First-principles data

When NbZrSiGe (Pmmm, No. 47) (+0.5% (100) biaxial strain) is calculated with GGA-PBEsol, the D(E) averaged from about 0.2 eV below to about 0.2 eV above E_F is 0.570 states/eV per atom, the mean Fermi speed is 5.278 10⁵ m/s, the strain energy per atom is 0.416 meV/atom and the direction-averaged in-plane stress σ_ip (positive for tension) is 0.892 GPa.